Calculated properties

Calculations on MnPdCo2 (space group P4mm, #99) (-0.75% [001] uniaxial strain) with DFT (PBE) yield a density of states within about 0.2 eV of the Fermi level of 1.229 states/eV per atom, a spin polarisation near the Fermi level of -29.99 %, a largest spin moment on one atom of 3.416 μB, an energy relative to the unstrained cell of 0.124 meV/atom and a uniaxial stress, positive in tension of -0.455 GPa. With WC, we obtain for Ca3Hf3Sn2C2 (space group P-4m2, #115) a density of states within about 0.2 eV of the Fermi level of 0.535 states/eV per atom.